Simulation summary

We ran r2SCAN molecular dynamics on one impact of a neutral 25 eV Ar atom on α-quartz (SiO2) (0001) with 9.7 geminal silanols per nm² and 5.6 per nm² of added HF (incident along the normal, aimed at a point 0.1 Å from the highest Si atom, on a line that passes 0.63 Å from O 3.1 Å above the top and 0.63 Å from H 2.6 Å above the top, slab at 0 K, at the moment of the greatest force on the projectile) (remark: one trajectory, not a mean) and found that its force acting on the projectile is 22.1 eV/Å, its internuclear distance between the projectile and the closest O atom is 1.69 Å and its projectile depth d below the host's uppermost atom (d < 0 above it) is -4.35 Å.
We ran DFT (r2SCAN) on the carbon–hydrogen complex (C_As–H_i) in zinc-blende AlAs (charge -2, C2v symmetry, local vibrational mode: the 12th highest of 14, in a phonon gap) (remark: its lab check passed, but had no case like this) and found that its harmonic wavenumber is 269 cm-1 and its vibrational frequency in the harmonic approximation with the defect's C labelled as ¹³C rather than ¹²C is 268 cm-1.
We ran DFT (r2SCAN) on a silicon vacancy (V_Si) in the vicinity of the Si(001)-Si2N2O interface (interface 1, 3.5 Å deep in Si, site with Si coordination number 4, μe at the VBM of Si, Si as the atomic reservoir) (remark: one site in one model; a nearby site is lower; a lower state of another sort isn't counted; a broken-symmetry spin state; not checked against measurements) and found that its formation energy, charge state +2 is 4.49 eV and its formation energy, charge state -1 is 4.56 eV.
We ran r2SCAN ΔSCF on r2SCAN+rVV10 geometries on a surface Ta atom (bonded to H and 10 Ta; level with the adsorbate-free surface's top heavy atom; one of 2 alike) beside the adsorbed product of the step SiHMe3 → SiMe3* + H* on uncovered (110) face of tantalum (adsorbate coverage of 0.81 per nm²) (remark: its lab check passed, but had no case like this; the product may have lower forms) and found that its EB(Ta 4f7/2) (EF = 0, calibrated to one experimental line) is 21.94 eV, its XPS chemical shift of Ta 4f7/2 from the substrate component is 0.38 eV, its initial-state component of the Ta 4f7/2 binding energy shift with respect to the substrate line is 0.47 eV and its final-state contribution to the Ta 4f7/2 core-level shift relative to the substrate peak is -0.09 eV.